- Rh3In4 [R-3m, no. 166], (0001)-oriented surface, 14.5 Å film: LDA (VWN) electronic DOS in a window of about ±0.2 eV centered on the Fermi energy 0.501 states/eV per atom